Compound	Space group	System	Functional	Remark	Result
YScInN3	P3m1, #156	under biaxial strain of -3% in the (0001) plane, other dimensions fixed	HSE06	-	calculated electronic band gap 1.98 eV
RbInSbH	P3m1, #156	-	HSE06	-	calculated direct gap Eg,dir 1.262 eV
YSF	Pnma, #62	biaxially strained by -2% in the (001) plane	r²SCAN	-	calculated electronic band gap 3.44 eV
PdCuAl2	P4/mmm, #123	-	PET-OMAD-S (machine-learned potential)	-	arithmetic mean of the Voigt and Reuss shear moduli 38.29 GPa; Young's modulus (Voigt–Reuss–Hill average) 105.0 GPa; elastic stiffness c11 217.2 GPa; elastic stiffness c12 64.03 GPa; elastic stiffness c13 130.5 GPa; elastic stiffness c33 142.7 GPa
Cu2HgSnS2TeSe	Cm, #8	-	r²SCAN	-	mean density of states in a window of roughly ±0.4 eV centred on EF 0.123 states/eV per atom; highest phonon frequency at q = 0 for the cell used in the calculation 300.0 cm^-1; energy of mixing ΔE_mix (reference states: Cu2HgSnS2Se2 and Cu2HgSnS2Te2, both in space group Fmm2) 1.487 meV atom⁻¹
Cu2ZnI4	P-42m	-	PET-OMat-S (machine-learned potential)	without LO-TO splitting	highest optical phonon frequency at Γ 164 cm^-1
Ag2In2TeS3	C2, #5	-	r²SCAN	-	hole effective mass (harmonic mean over directions) 0.292 m0
Na2CdBr4	Cmmm, #65	-	PBEsol	-	total (electronic + ionic) dielectric constant 6.4